Compound	Case	Functional	Remark	O 1s binding energy shift in the initial-state approximation, relative to the O mean in the pristine film [eV]	Initial-state ΔBE(O 1s) vs. the same atom without the defect [eV]
amorphous InGaZnO4 generated with a cooling rate of 3 K/ps	O atom (bonded to 1 Ga and 3 Zn; 3.88 Å from the defect) at interstitial H (charge +1; as a hydroxyl; nearest metals Ga at 2.4 Å, In at 2.6 Å, Zn at 2.7 Å, Zn at 2.7 Å and Ga at 2.9 Å)	DFT-r2SCAN	not checked against measurements; a learned potential made the glass; without the cell's charged background, about 0.2 eV higher per unit of positive charge; with the core hole its sign may differ	-0.01	-0.02